Computed values

pair of neutral Br and Ru atoms in vacuum, lowest state found, positive when the dipole vector (− to +) points toward Ru / scalar-relativistic r2SCAN / dipole moment with the atoms 0.3 Å apart -1.93 D / dipole moment with the atoms 0.35 Å apart -2.16 D / dipole moment with the atoms 0.4 Å apart 2.64 D / dipole moment with the atoms 0.45 Å apart -0.26 D / dipole moment with the atoms 0.5 Å apart -1.66 D / dipole moment with the atoms 0.6 Å apart -1.67 D
gaseous [InMe2Br]2 / PBE0-D3(BJ) / electric dipole moment 0.00 D / E(HOMO) -7.36 eV / computed ΔE_HOMO-LUMO 6.61 eV / ZPVE 379.7 kJ mol⁻¹ / standard molar entropy S°_m(298 K) 579 J/(mol K) / calculated harmonic wavenumber of the strongest IR absorption band 749 cm-1
an isolated pair of neutral Co and In atoms, lowest electronic state found, positive if the In end is positive / scalar-relativistic r2SCAN / dipole moment with the atoms 0.7 Å apart 2.25 D / dipole moment with the atoms 0.8 Å apart 0.61 D / dipole moment with the atoms 0.9 Å apart -1.39 D / dipole moment with the atoms 1 Å apart -1.22 D / dipole moment with the atoms 1.1 Å apart -1.35 D / dipole moment with the atoms 1.2 Å apart -0.85 D
pair of neutral C and V atoms in vacuum, lowest state found, positive when the dipole vector (− to +) points toward V / scalar-relativistic r2SCAN / dipole moment with the atoms 0.1 Å apart 2.13 D / dipole moment with the atoms 0.125 Å apart 3.75 D / dipole moment with the atoms 0.15 Å apart 3.64 D / dipole moment with the atoms 0.2 Å apart 3.27 D / dipole moment with the atoms 0.25 Å apart 2.83 D / dipole moment with the atoms 0.3 Å apart 2.28 D
gaseous Zr(C11H19O4)2(NEt2)2 (C11H19O4 has SMILES CC(C)(C)OC(=O)C=C([O-])OC(C)(C)C), from the crystal with space group P-1, 4 formula units per primitive cell, hypothetical packing copied from the Hf analogue, an ordered model of a disordered crystal / rev-vdW-DF2 / dipole moment μ 0.71 D / Zr-O bond length (avg.) 2.188 angstrom / Zr-N bond length (avg.) 2.073 angstrom
gaseous NiH(SiHCl2)(CO)3 / ωB97X-D3(BJ) / dipole moment μ 2.22 D
gaseous Ir(CO)2, name: dicarbonyliridium / ωB97M-V without VV10//ωB97X-D3(BJ) / μ 0.00 D
gaseous MoEtCl3, name: trichloro(ethyl)molybdenum / ωB97M-V without VV10//ωB97X-D3(BJ) / μ 2.11 D
an isolated pair of neutral Li and Ti atoms, lowest electronic state found, positive if the Ti end is positive / scalar-relativistic r2SCAN / dipole moment with the atoms 2.2 Å apart -2.07 D
gaseous Nb(SiH3)Br4 / ωB97X-D3(BJ) / dipole moment μ 0.45 D
gaseous Hf(C17H33N2Si2)(Me) (C17H33N2Si2 has SMILES CC(C)(C)[N-][Si](C)(C)c1cc[c-]([Si](C)(C)[N-]C(C)(C)C)c1), from the crystal with space group P21/c, 4 formula units per primitive cell, hypothetical packing copied from the Zr analogue / rev-vdW-DF2 / dipole moment μ 1.68 D / Hf-N bond length (avg.) 2.098 angstrom / Hf-C bond length (avg.) 2.418 angstrom
gaseous Rh(CH3)(CO)2 / ωB97X-D3(BJ) / dipole moment μ 1.85 D